DFT results

r²SCAN+SOC predicts that defect chalcopyrite zinc indium selenide has an intrinsic a-axis conductivity normalised by the relaxation time τ at 900 K of 0.00094 ×10¹⁸ per Ω m s and a relaxation-time-normalized electrical conductivity of the undoped crystal parallel to the c axis at 900 K of 0.00078 ×10¹⁸ per Ω m s.
r²SCAN predicts that W2O3(PO4)2 [Pnma] (at 300 K) has a median free path ℓ of the phonons that carry heat of 16 nm, a median vg of heat-carrying phonons of 2.1 km s⁻¹ and a median lifetime of heat-carrying phonons of 8.3 ps.
r²SCAN+rVV10 gives In2BiAs [I-42d, No. 122] an In-projected ⟨ωph⟩ of 113 cm⁻¹, a Bi-projected ⟨ωph⟩ of 85 cm⁻¹ and an As-projected ⟨ωph⟩ of 164 cm⁻¹.
r²SCAN gives Ca2B2O5 [P212121] an elastic constant C44 of 50.5 GPa, an elastic constant C55 of 33.9 GPa and an elastic constant C66 of 34.5 GPa.